Crystal  Symmetry  Case  Method  Remark  Result
reaction Rh(EtCp)(chd)* → Rh(cyclo[C(CHCH3)CHCHCHCH])(chd)* + H* on Rh(211) precovered with 7.9 O per nm²  -  1.78 nm² cell, chd: 1,3-cyclohexadiene  RPBE//rev-vdW-DF2  the layer rearranges into a higher form than its reference, and a lower one may exist; an adsorbate's ring lies on the surface, and has nearly left its metal; the reactant is unbound in this method, so this means little  activation barrier from the adsorbed reactant 0.95 eV
Si(100)-(2×1), with one OH and one H on each dimer, and every OH on the same side of the row  -  reaction O-H* + O-Sn(NMe2)3* → (O)2Sn(NMe2)2* + HNMe2 (later ligand exchange; following O-H* + Sn(NMe2)4 → O-Sn(NMe2)3* + HNMe2; the grafted Sn is bonded to one O of the surface), 1.18 nm² cell  RPBE//r²SCAN+rVV10  r2SCAN+rVV10 missed its lab check on barriers; may be largely strain  activation barrier 0.36 eV; reverse barrier (from the adsorbed products) 0.37 eV; overall barrier (largest rise from any state to a later one, desorption included) 0.36 eV
reaction Ru(tmm)(CO)3* + O* → Ru(CO)3* + CH2C(CH2)CH2O* on Ru(10-11)  -  tmm: trimethylenemethane  rev-vdW-DF2  this method missed its lab check; only an estimate, as no saddle converged  activation barrier from the separately adsorbed reactants 1.68 eV
reaction Ir(cod)(Cp)* + H* → Ir(cod)* + CpH* on Ir(211)  -  cod: 1,5-cyclooctadiene  rev-vdW-DF2  this method puts whole depositions too far uphill; an adsorbate's ring lies on the surface, and has nearly left its metal  reaction energy (each species adsorbed separately) -1.60 eV
wurtzite gallium(III) nitride  -  nearest-neighbor P_N–P_N pair, charge +1, spin 1/2, about Cs symmetry, nucleus: Ga with 3 N at 1.92 to 1.93 Å and 1 P at 2.24 Å, 2.24 Å from the atom with the most spin, mean of 2 alike  PBEsol on HSE06 geometries  this charge is never the stable one; the isotropic part lacks core polarization  isotropic ⁶⁹Ga hyperfine coupling a -19.4 MHz; axial ⁶⁹Ga hyperfine coupling b (A∥ = a + 2b) -1.01 MHz
tantalum phosphide  I41md  isolated 1.14 nm thick (001) slab, asymmetric slab of 8 atomic layers, ordered Cl adlayer (9 atoms/nm²) on the Ta-terminated top surface  r2SCAN meta-GGA  this method missed its lab check on elements' work functions  work function (mean of the top and bottom faces) 5.33 eV
V_O–2H complex near the a-Al2O3/β-Ga2O3(-201) interface  -  β-Ga2O3, d = 3.3 Å from interface 1  HSE06 hybrid DFT  one site in one model; includes a wider rearrangement of the stack; its depth differs with its charge; this method missed its lab check  transition level above valence band of β-Ga2O3 (+2/0) 4.02 eV
pristine β-Si3N4(0001)  -  band of the rock of CH3 bonded to N (mixed with the rock of CH3 bonded to C; the 3rd highest in wavenumber of 3 such; 2 modes per cell) at the reacting site after the step Hf(NEtMe)4 → Hf(NEtMe)3* + NEtMe*, simulation cell of 1.5 nm²  r²SCAN+rVV10  such values missed their lab check in r2SCAN+rVV10; the product may have lower forms  harmonic wavenumber of the band's lowest mode 1066 cm-1; harmonic wavenumber of the band's highest mode 1095 cm-1
single rhodium atom on the (100) face of iron  -  -  transition-state theory on r²SCAN+rVV10 with RPBE's prefactor  this method missed its lab check on barriers  rate per path of hopping in the easiest direction (25 °C) 8.3e-13 s⁻¹; rate per path of hopping in the easiest direction (100 °C) 7.2e-08 s⁻¹; rate per path of hopping in the easiest direction (250 °C) 0.031 s⁻¹; rate per path of hopping in the easiest direction (400 °C) 40 s⁻¹
α-cristobalite SiO2(101) with 4.9 single silanols per nm²  -  band of the umbrella of CH3 bonded to N (2 modes per cell) at the reacting site after the step O-HfCl3* + Me2NNH2 → O-HfCl2(NHNMe2)* + HCl (earlier: HfCl4 binds at O-H and loses Cl as HCl), 1.6 nm² cell  rev-vdW-DF2  not checked against measurements; the product may have lower forms  infrared intensity (per cell, field normal to the surface) 1.7 km/mol
Ge(100)-(2×1), with one SH and one H on each dimer, and every SH on the same side of the row  -  etch step (*Ge)2(*GeH)Ge(SH) + HCl(g) → (*Ge)2(*GeH)GeCl + H2S(g) (HCl replacing SH), at the Ge that starts bonded to S at 2.27, Ge at 2.45, Ge at 2.46 and Ge at 2.51 Å, whose 2.27 Å bond breaks, 1.28 nm² cell  HSE06-D3(BJ)//r²SCAN+rVV10 with a CCSD(T) cluster correction  r2SCAN+rVV10 missed its lab check on barriers  activation barrier (from the adsorbed state) 0.99 eV; transition-state energy (relative to the separated reactants) 0.69 eV; reverse barrier (from the adsorbed products) 1.07 eV
hydroxylated (001) face of anatase-phase TiO2 bearing 4.7 terminal OH groups per square nanometer  -  C atom (in C12H30N3Ti; bonded to 3 H and C; one of 6 alike) of the adsorbed product of the step O-H* + Ti(NEt2)4 → O-Ti(NEt2)3* + HNEt2, 0.78 nm⁻² coverage  HSE06 ΔSCF on r²SCAN+rVV10 geometries  not checked against measurements; the real surface's full reconstruction is left out; the product may have lower forms  core-level C 1s binding-energy shift (relative to C bonded to 3 H and C in gaseous Ti(NEt2)4) -0.18 eV
thermal ALD of TaSi2 on Si-terminated TaSi2(10-12) from Ta(CH3O)5, then SiCl4, then H2  -  doses: 10 Pa for 2 s then 100 Pa for 10 s then 100 Pa for 10 s, with 5 s purges  a mean-field microkinetic model on r²SCAN+rVV10//rev-vdW-DF2 (worse than guessing on published processes)  this model missed its lab check; growth from the precursor alone may be false; the model has no sink for the precursor's carbon, so any that stays limits growth; some by-products' volatility is assumed; saturation is unsure, as dense layers rebuild the surface; no growth of TaSi2, with solid SiO2 favoured; that may be false, as this functional puts deposition too far uphill; not yet steady  net Si growth per cycle (400 °C) 0.019 atoms/nm²; net Ta growth per cycle (400 °C) 0.0094 atoms/nm²
platinum silicide  Pnma  MnP-type cell with c > a > b, [010] shear loading on (101), otherwise stress-free  r2SCAN meta-GGA  in r2SCAN the structure is unstable, or nearly so, even before it's strained  strain energy (at 15.4% shear strain) 59.3 meV/atom; strain energy (at 17.5% shear strain) 71.9 meV/atom; strain energy (at 21% shear strain) 86.3 meV/atom
Zr in place of one Ta atom 2.2 Å below the Ta(110) surface  -  -  r²SCAN+rVV10 on rescaled rev-vdW-DF2 geometries  the same calculation in rev-vdW-DF2 missed its lab check on pure metals  substitution energy (Zr taken from solid Zr, Ta returned to solid Ta) 0.60 eV; segregation energy (from the like site 4.6 Å deep, negative if this site is favored) 0.03 eV
rhodium aluminide  Pm-3m  In_Al defect  optB86b-vdW on r²SCAN geometries  not checked against measurements  solution energy (against bulk In and bulk Al) 1.93 eV